Calculations on Ru2SrPbO6 (Fm-3m, #225) (on the lattice of BaSrRu2O6) with vdW-DF-cx yield a density of electronic states g(E) within roughly 0.2 eV on either side of the Fermi level of 0.528 states/eV per atom, an electron spin polarization in an energy window around E_F of 13.16 % and a maximum local spin moment of 1.117 Bohr magnetons.